Formula; Symmetry; System; Functional; Remark; Result
CdLi2SiO4; C2/m; +2.4% (001) biaxial strain, out-of-plane dimension fixed; DFT (PBE); -; "harmonic mean of the directional hole effective masses 1.346 m₀; energy relative to the unstrained structure 7.910 meV atom⁻¹; average in-plane stress (tensile positive) 4.874 GPa"
AlIn2BN4; Cm; -; DFT (r2SCAN); doubtful; harmonic mean of the directional hole effective masses 1.448 m₀
ZrGeSi2O8; C2/m; at 8 GPa; DFT (r2SCAN); -; harmonic mean of the directional hole effective masses 1.475 m₀
cesium bismuth oxide (CsBiO2); R-3m; -; DFT (PBE); -; harmonic mean of the directional hole effective masses 1.588 m₀
lead hafnium titanium oxide (Pb2HfTiO6); P4mm; +1.6% (001) biaxial strain, out-of-plane dimension fixed; DFT (PBEsol); -; harmonic mean of the directional hole effective masses 0.588 m₀
strontium calcium hafnium oxide (SrCaHf2O6); Imm2; -; TASK; doubtful; harmonic mean of the directional hole effective masses 2.032 m₀
InGa5N6; P3m1; -; DFT (PBEsol); -; harmonic mean of the directional hole effective masses 0.528 m₀
sodium chromium selenide (NaCrSe2); R-3m; -; DFT (PBEsol); doubtful; harmonic mean of the directional hole effective masses 2.943 m₀
GaInSSe; R3m; +3% uniaxial deformation along [11-20]; r2SCAN+D3(BJ); -; "harmonic mean of the directional hole effective masses 0.296 m₀; energy relative to the unstrained structure 5.312 meV atom⁻¹; tension-positive uniaxial stress 2.218 GPa"
LiBGeO4; I-4; +2.4% (001) biaxial strain, out-of-plane dimension fixed; r2SCAN+D3(BJ); doubtful; harmonic mean of the directional hole effective masses 3.164 m₀
AsAl2BN4; Cm; at 2 GPa; DFT (PBEsol); -; harmonic mean of the directional hole effective masses 0.981 m₀
matlockite-type SrFCl; P4/nmm; -; WC; -; harmonic mean of the directional hole effective masses 1.446 m₀